Simulation summary

Crystal  Space group  System  Theory  Remark  Result
(Al, P)-codoped t-HfO2 (P42/nmc) with dopants on 6.25% and 6.25% of cation sites, respectively  -  zero external stress, random alloy modelled by one Hf28Al2P2O64 SQS  PBEsol  the same calculation in r2SCAN+rVV10 missed its lab check; the tetragonal cell is distorted, and is tetragonal only on average  energy relative to the monoclinic phase -20.2 meV per formula unit
hexagonal La2O3  P-3m1, #164  germanium-yttrium pair (Ge_{La}–Y_{La}), charge 0, spin 1/2, about Cs symmetry, nucleus: La with 7 O at 2.38 to 2.78 Å, 3.93 Å from the atom with the most spin, mean of 2 alike  HSE06  this charge is never the stable one  net spin on the atom (in its Voronoi cell) 0.005 electrons; net d spin on the atom (in its PAW sphere) 0.002 electrons; net f spin on the atom (in its PAW sphere) 0.001 electrons
surface obtained by adding 10.2 Cl atoms per nm² to pristine Si(100) with tilted dimers in p(2×2) order  -  one impact of a neutral 15 eV Ar atom, impinging along the normal, aimed 0.1 Å from the highest Si, with the line 1.85 Å from an Cl atom 1.0 Å over the top and 0.10 Å from an Si atom in the top level, surface at 0 K  RPBE on r2SCAN geometries  not checked against measurements; one trajectory, not a mean  lasting energy change (of the relaxed slab and whatever left it, at rest, over the untouched slab and the free projectile) 1.89 eV
c-BN  -  carbon-vacancy pair (C_{N}–v_{N}), charge +2, Cs symmetry, local vibrational mode: the only one, mainly a stretch of B-C  RPBE at r2SCAN's lattice  may lie within the host's longitudinal optical band  harmonic wavenumber 1381 cm-1
a-SiO2 surface with 4.1 Si-CH3 moieties per nm²  -  one impact of a neutral 50 eV Ar atom, incident along the normal, on a line that passes 0.98 Å from H 1.2 Å above the top and 1.54 Å from H 1.4 Å above the top, slab at 0 K, at the moment of the greatest force on the projectile  RPBE on r2SCAN geometries  not checked against measurements; one trajectory, not a mean; a learned potential made the glass  potential energy (relative to the slab at rest and the projectile far away) 11.25 eV
hydroxyl-terminated α-Al2O3(0001) (15.3 μ-OH/nm²)  -  band of the Hf-Cl stretch of Cl bonded to Hf (one mode per cell) at the reacting site before the step O-H* + (O)2HfCl2* → (O)3HfCl* + HCl (earlier: HfCl4 binds at O-H and loses Cl as HCl, then the grafted group loses Cl as HCl to another O-H), in-plane cell area of 1.4 nm²  PBEsol  not checked against measurements; less sure, as it couples to atoms that were held; rough, from few k-points  infrared intensity (per cell, summed over both in-plane directions) 18 km/mol
Co  Fm-3m  free-standing 4 nm thick (111) film, 20 atomic layers  PBEsol  not checked against measurements  excess energy over the bulk crystal (0 K) 0.080 eV/atom; excess energy per nominal surface area (0 K) 2.45 J/m²
InGaZnO4 (amorphous)  -  Ga atom (neighbours O at 1.83, 1.90 and 1.91 Å; H at 1.52 Å; nearest metal Zn at 2.85 Å; 1.52 Å from the defect) at an O vacancy holding one H (charge -1; as H on metal; the missing O was bonded to 1 In, 1 Ga and 1 Zn; nearest metals Zn at 1.7 Å, In at 1.9 Å, Ga at 2.3 Å, Ga at 2.6 Å and Ga at 3.1 Å)  r2SCAN  such values missed their lab check; a learned potential made the glass; it may ionize in a larger cell; metals trap two of the electrons, and in HSE06 such forms are almost never as stable as charge +1  quadrupole coupling C_Q of ⁷¹Ga -36.3 MHz; field-gradient asymmetry η 0.42